DFT results

| Crystal | Case | Method | Remark | Result |
|---|---|---|---|---|
| non-crystalline In-Ga oxide of metal composition In:Ga = 1:1 | O atom (bonded to 2 In and 1 Ga; to 3 In and 1 Ga without the defect; 2.84 Å from the defect) at an O vacancy (charge +2; the missing O was bonded to 1 In and 2 Ga; nearest metals In at 2.1 Å, Ga at 2.2 Å, Ga at 2.3 Å, Ga at 2.7 Å and Ga at 3.2 Å) | r2SCAN meta-GGA | such values missed their lab check; a learned potential made the glass; includes a lasting rearrangement of the glass | nuclear quadrupole coupling constant C_Q of ¹⁷O 3.90 MHz; EFG asymmetry parameter η 0.79 |
| R3m-structured InGaZnO4 with 7.7×10²⁰ Mg atoms per cubic centimeter in place of 6.25% of its Zn atoms | crystalline, Ga and Zn in distinct layers, ordered neutral dopants, lattice constants fixed at pristine r2SCAN values, SOC neglected | LAK on r²SCAN geometries | not checked against measurements | computed E_g (undoped host) 1.978 eV; computed E_LUMO − E_HOMO of the doped cell over the sampled k-points 2.033 eV |
| melt-quenched amorphous InGaZnO4 (quench rate 270 K/ps) | O atom (bonded to 1 Ga and 3 Zn; 3.22 Å from the defect) at an O vacancy holding one H (charge -1; as H on metal; the missing O was bonded to 2 In and 1 Ga; nearest metals Zn at 1.5 Å, In at 1.9 Å, Zn at 2.1 Å, Zn at 2.6 Å and Ga at 3.0 Å) | r2SCAN meta-GGA | not checked against measurements; a learned potential made the glass; metals trap two of the electrons, and in HSE06 such forms are almost never as stable as charge +1; includes a lasting rearrangement of the glass; without the cell's charged background, about 0.2 eV higher per unit of positive charge; with the core hole its sign may differ | initial-state O 1s core-level shift (CLS) from the mean O binding energy in the defect-free film 0.13 eV; initial-state chemical shift of the O 1s XPS binding energy from the same atom's defect-free value -0.03 eV |
| isolated neutral O–Ba atom pair | most stable electronic state found within the spin-unrestricted approach | scalar-relativistic r²SCAN | - | number of excess majority-spin electrons at a distance of 0.7 Å 0.00; number of excess majority-spin electrons at a distance of 0.8 Å 0.00; number of excess majority-spin electrons at a distance of 0.9 Å 0.00; number of excess majority-spin electrons at a distance of 1 Å 0.00; number of excess majority-spin electrons at a distance of 1.1 Å 0.00; number of excess majority-spin electrons at a distance of 1.2 Å 0.00 |